DFT results

We ran r2SCAN, of the electrons alone, at long wavelengths on monoclinic Bi2Te3 (C2/m) and found that its linear birefringence is 0.782 and its n is 4.857. In experiments on Bi2Te3 (phase not stated), the refractive index is 9.2 (mean over infrared transmission region).
When cubic In5Y3O12 (Ia-3d) is calculated with r2SCAN, of the electrons alone, at long wavelengths, the linear birefringence is 0.000 and the n is 2.044.
We ran HSE06, of the electrons alone, at long wavelengths on Ca4Ta2O9 (P21/c) and found that its linear birefringence is 0.039 and its n is 1.940.
We ran r2SCANh, of the electrons alone, at long wavelengths on monoclinic Ti3Sr2O8 (C2/m) and found that its linear birefringence is 0.266 and its n is 2.031.